Crystal & System & Theory & Remark & Bader atomic charge Q of the attacked zinc centre [e] & QTAIM charge of the leaving O atom [e] & Bader charge q of the O from the incoming molecule [e] & Partial charge (Bader) on the transferred H [e] \\
\hline
vitreous Zn$_2$SiO$_4$ & reaction Zn-O + H2O → Zn-OH + H-O of one molecule with one Zn-O bond, at one 1.93 Å bond picked for a low transition state, with the attacked Zn bonded to 4 O, and the leaving O to 1 Si and 2 Zn at angles of 107° and 117° to the bond, at the transition state & r2SCAN+rVV10 & a learned potential made the glass; other bonds change too; the attacked bond doesn't fully break & 1.35 & -1.47 & -1.31 & 0.68 \\
amorphous InGaZnO4 & reaction Zn-O + H2O → Zn-OH + H-O of one molecule with one Zn-O bond, at one 1.89 Å bond picked as typical, with the attacked Zn bonded to 4 O, and the leaving O to 2 Ga and 1 Zn at angles of 114° and 128° to the bond, in the product & r2SCAN+rVV10 & a learned potential made the glass; other bonds change too; the attacked bond doesn't fully break & 1.33 & -1.32 & -1.30 & 0.65 \\